| Formula | System | Theory | Remark | Energy change on moving the solute from a substitutional site in bulk Mo to the segregation site [eV] |
|---|---|---|---|---|
| platinum at the Σ19 (116)[11̄0] symmetric tilt boundary of body-centered cubic Mo | Mo substitutional site, 1.6 Å off the boundary plane, 1 solute/0.61 nm² | r2SCAN meta-GGA | this method missed its lab check | -1.06 |